Simulation summary

TASK run on O vacancy with added OH near the interface of nitrided SiO2 on the polar faces of 4H-SiC, Si-face (0001) 4H-SiC/nitrided a-SiO₂ interface 1, 0.9 Å on the SiO₂ side (remark: one site in one model; a lower structure may be missing; the same calculation in HSE06 missed its lab check) finished: +1/-1 trap level above the valence band edge of 4H-SiC = 2.66 eV